Computed values

crystal	space group	functional	theoretical band gap [eV]
Ti4CSb2N	P-3m1	HSE	0.00